thermal Ru ALD (precursor: Ru(cymene)(chd), reactant: NH3, substrate: Ru(10-15)) (doses: 10 Pa for 2 s then 100 Pa for 10 s, with 5 s purges, chd: 1,3-cyclohexadiene, cymene: p-cymene) was studied in a mean-field microkinetic model on rev-vdW-DF2 (worse than guessing on published processes) (remark: this model missed its lab check; every site acts as a step edge in the model; the precursor already loosens a ligand as it lands; the model has no sink for the precursor's carbon, so any that stays limits growth; by-products leave only because the model's crowding weakens their binding; unlimited, CVD-like growth from an endless supply of gas, with solid C favoured; not yet steady), where its net areal density of Ru atoms added per cycle at 400 °C equals 31 atoms/nm².
Within a mean-field microkinetic model on rev-vdW-DF2 (worse than guessing on published processes), the RuH2(PF3)4–purge–Si3H8–purge sequence for thermal atomic layer deposition of RuSi on RuSi(110) (CsCl prototype, Ru/Si surface termination) (doses: 10 Pa for 2 s then 100 Pa for 10 s, with 5 s purges) (remark: this model missed its lab check; growth from the precursor alone may be false; unlimited, CVD-like growth from an endless supply of gas, off the film's composition, with solid SiP favoured; not yet steady) is found to have a net areal density of Ru atoms added per cycle at 200 °C of 0.73 atoms/nm² and a net areal density of Si atoms added per cycle at 200 °C of 1.1 atoms/nm².